Calculated properties

compound  space group  system  theory  remark  result
YCuSnSe2S  Cmcm  holes  HSE06 + spin-orbit coupling  -  Seebeck coefficient at 900 K (doping 1e+18 per cm³) 733 μV/K; Seebeck coefficient at 900 K (doping 1e+19 per cm³) 536 μV/K; Seebeck coefficient at 900 K (doping 1e+20 per cm³) 342 μV/K; Seebeck coefficient at 900 K (doping 1e+21 per cm³) 160 μV/K
Ca2SnO2S2  C2/m  holes  r2SCAN + spin-orbit coupling  -  Seebeck coefficient at 900 K (doping 1e+18 per cm³) 804 μV/K; Seebeck coefficient at 900 K (doping 1e+19 per cm³) 605 μV/K; Seebeck coefficient at 900 K (doping 1e+20 per cm³) 408 μV/K; Seebeck coefficient at 900 K (doping 1e+21 per cm³) 218 μV/K
InAlO3  Pnma  electrons  r2SCAN + spin-orbit coupling  -  Seebeck coefficient at 900 K (doping 1e+18 per cm³) -485 μV/K; Seebeck coefficient at 900 K (doping 1e+19 per cm³) -290 μV/K; Seebeck coefficient at 900 K (doping 1e+20 per cm³) -120 μV/K
SnSb2Te4  R-3m  holes  r2SCAN + spin-orbit coupling  The undoped crystal's own electrons and holes change the coefficient by 10 μV/K or more up to 10¹⁸ per cm³ at 300 K, up to 10¹⁹ at 600 K and up to 10²⁰ at 900 K, and the second set's often at heavier doping and lower temperature too. Those values hang on the gap, and on giving electrons and holes the same relaxation time. r2SCAN usually makes a gap too narrow. HSE06 gives these bands a gap of 0.12 eV  Seebeck coefficient at 900 K (doping 1e+18 per cm³) 91 μV/K; Seebeck coefficient at 900 K (doping 1e+19 per cm³) 132 μV/K; Seebeck coefficient at 900 K (doping 1e+20 per cm³) 222 μV/K; Seebeck coefficient at 900 K (doping 1e+21 per cm³) 94 μV/K
SrLaAl3O7  Cmm2  electrons  HSE06 + spin-orbit coupling  -  Seebeck coefficient at 900 K (doping 1e+18 per cm³) -546 μV/K; Seebeck coefficient at 900 K (doping 1e+19 per cm³) -350 μV/K; Seebeck coefficient at 900 K (doping 1e+20 per cm³) -168 μV/K
BOS  P1  holes  HSE06 + spin-orbit coupling  -  Seebeck coefficient at 900 K (doping 1e+18 per cm³) 639 μV/K; Seebeck coefficient at 900 K (doping 1e+19 per cm³) 441 μV/K; Seebeck coefficient at 900 K (doping 1e+20 per cm³) 249 μV/K; Seebeck coefficient at 900 K (doping 1e+21 per cm³) 96 μV/K